reaction Rh(EtCp)(chd)* → Rh(EtCp)* + chd* on Rh(111) precovered with 7.6 O per nm², 1.57 nm² cell, chd: 1,3-cyclohexadiene by RPBE//rev-vdW-DF2 (remark: the layer has a lower arrangement that the search missed; counts from the reactant's rearranged layer; the top may be too high, as its layer is in a higher form than the reactant's; the search may have missed a lower arrangement of the layer; any barrier to entering the layer is left out; DFT didn't follow the whole path) → energy of the transition state relative to the gas-phase reactant 1.60 eV
AlN(0001) with every outermost Al singly capped (OH:H2O = 3:1), after adsorptive uptake of 2.0 HF nm⁻², 1.00 nm² cell by r2SCAN+rVV10 (remark: a rebuilt layer, which a real surface needn't reach; from a provisional projection; the polar slab has an unscreened field; the starting surface has a lower form) → mean F-Al ICOHP (added F bonded to 1 Al) -7.37 eV, mean F-Al bond order ICOBI (added F bonded to 1 Al) 0.59
wet-etch cleavage of the Hf–O bond of Hf(OH)3–OTi(OH)3 (doped/mixed HfO2 cluster model) by H2O2(aq), O–O preserved, 3 further explicit waters, etchant at 1 mol/L, a path on which the metal first binds the new group by ωB97M-V/C-PCM//B3LYP-D4 (remark: this method missed its lab check; the metal has fewer neighbors than in many solids, so may react far more easily than its film; the metal may hold too few waters; ωB97M-V's barriers on metals are below measured ones; forms with a further bridge, which can be much lower, were left out) → Gibbs energy barrier at 25 °C (largest rise from the reactants or any minimum reached first) 68.3 kJ/mol, log10 of the Eyring rate per bond in s⁻¹ (25 °C, 1 mol/L of etchant) 0.8
ZrO2:Ti (Pca2₁, Ti on 12.5% of cation sites), (001) film at -2% biaxial strain, one quasi-random Zr28Ti4O64 cell, uniform polarization reversal with oxygen crossing the cation planes, through Pbcm by HSE06 on r2SCAN+rVV10 geometries (remark: not checked against measurements) → switching barrier 109.4 meV per formula unit
triclinic Ge4Se3S [P-1], substitutional I on the Se site (ISe), an ordered alloy, on the 2i site with 3 Ge neighbours at a mean 2.57 Å by DD-RSH-CAM → distance from the I atom to its nearest neighbour, Ge (charge +1) 2.84 Å, displacement of the I atom from the lattice site (charge +1) 0.02 Å, distance from the I atom to its nearest neighbour, Ge (charge -1) 2.96 Å, displacement of the I atom from the lattice site (charge -1) 0.11 Å
amorphous multicomponent oxide with In, Ga and Zn cations in a mole ratio of 1:4:1, Ga atom (bonded to 4 O; 2.77 Å from the defect) at an O vacancy holding two H (charge +2; as one H on metal and a hydroxyl; the missing O was bonded to 2 Ga and 1 Zn; nearest metals Ga at 1.8 Å, Ga at 1.9 Å, Zn at 2.6 Å, Ga at 2.9 Å and Ga at 3.7 Å) by r2SCAN (remark: not checked against measurements; a learned potential made the glass; without the cell's charged background, about 0.2 eV higher per unit of positive charge; with the core hole its sign may differ) → initial-state Ga 1s binding-energy shift (relative to its element's mean in the defect-free film) 0.00 eV, initial-state Ga 1s binding-energy shift (relative to the same atom without the defect) 0.08 eV
amorphous InGaZnO4 surface with an OH density of 6.9 nm⁻², reaction O-HfCl3* + H2O → O-HfCl2(OH)* + HCl (co-reactant's ligand exchange; following O-H* + HfCl4 → O-HfCl3* + HCl; the grafted Hf is bonded to one O and one OH of the surface), 1.16 nm² cell by RPBE//r2SCAN+rVV10 (remark: r2SCAN+rVV10 missed its lab check on barriers; a higher saddle may lie on the way; one patch of a glass that a learned potential made; other bonds change too; the reference surface relaxed to a lower form; the saddle may be that of another motion) → activation barrier (largest rise from a minimum to a saddle) 1.17 eV, transition-state energy (relative to the separated reactants) 0.57 eV, overall barrier (largest rise from any state to a later one, desorption included) 1.17 eV
amorphous In-Ga-O with In:Ga = 1:2, hydroxyl's H at interstitial H (charge +1) by HSE06 on r2SCAN geometries (remark: such values missed their lab check, which had only other elements; a learned potential made the glass; some sites aren't minima in HSE06; some sites include a lasting rearrangement of the glass) → size of the quadrupole coupling C_Q of ²H (mean over the 10 sites where its O is bonded to 1 In and 1 Ga) 0.242 MHz, size of the quadrupole coupling C_Q of ²H (mean over the 4 sites where its O is bonded to 1 In and 2 Ga) 0.219 MHz
initially bare bixbyite In2O3(111), after adsorbing 5.1 HBr per nm², 1.78 nm² cell by r2SCAN+rVV10 (remark: a rebuilt layer, which a real surface needn't reach; from a provisional projection) → mean ICOHP of the intact back bonds to In before the modification (lifted surface O bonded to 1 H of the added atoms) -4.16 eV, mean ICOHP of the intact back bonds to In after the modification (lifted surface O bonded to 1 H of the added atoms) -3.46 eV
the reactant complex of the gas-phase protolysis NbH3F2 + H2 → NbH4F + HF, singlet by PW6B95-D3(BJ)//ωB97X-D3(BJ) (remark: not checked against measurements) → enthalpy at 298 K relative to the separated reactants -3.7 kJ/mol
wurtzite ZnO with germanium substituted on 2.08% of cation sites and a compensating cation-vacancy concentration of 2.08% of cation sites, stress-free, one quasi-random Zn46GeO48 cell by HSE06 (remark: the same calculation in r2SCAN+rVV10 missed its lab check) → optical permittivity perpendicular to c 3.68, optical permittivity along c 3.74
BOC(CF3)(CHC(CF3)(O)) adsorbed on the Ir (100) facet by RPBE//rev-vdW-DF2 (remark: the same calculation in rev-vdW-DF2 missed its lab check) → formation energy (against BH3(g), H2O(g), CH4(g), HF(g) and H2(g)) 9.11 eV
the reaction H2* + I* → HI* + H* on Al-terminated Al3Ti(110) precovered with 6.4 I per nm², 1.4 nm² cell by r2SCAN+rVV10//rev-vdW-DF2 (remark: the same calculation in rev-vdW-DF2 missed its lab check on clean surfaces' barriers; the layer has a lower arrangement that the search missed; the surface itself rearranges; the clean surface was searched harder than the layer; a reactant or product has no intact minimum) → energy of the transition state less that on the clean surface, both relative to the gas 0.54 eV
amorphous In-Ga-Zn oxide (In:Ga:Zn = 3:2:1), Zn atom (bonded to 5 O; 3.54 Å from the defect) at an O vacancy holding one H (charge +1; as H on metal; the missing O was bonded to 1 In and 2 Ga; nearest metals Ga at 1.7 Å, Ga at 2.1 Å, In at 2.5 Å, Ga at 3.0 Å and Zn at 3.6 Å) by r2SCAN (remark: such values missed their lab check; a learned potential made the glass) → quadrupole coupling C_Q of ⁶⁷Zn 26.0 MHz, field-gradient asymmetry η 0.68
monoclinic Ga2O3, Li–Zn defect pair (LiGa–ZnGa), in its lowest form at each charge by HSE06 (remark: the pair may not be bound; not checked against measurements) → relaxation volume (charge -2, Fermi level at the valence band top) 6.7 Å³, relaxation volume (charge -2, Fermi level at the conduction band bottom) -8.2 Å³
vapor-phase conversion of GaH(CH3)2 and AlH3 into GaH2(CH3) and AlH2(CH3) by exchange of ligands by CCSD(T)//ωB97X-D3(BJ) (remark: not checked against measurements; its basis overbinds saddles with such heavy atoms, so the barrier is probably too low) → transition-state enthalpy at 298 K (relative to the separated reactants, singlet path, step 2 of 2) -51.1 kJ/mol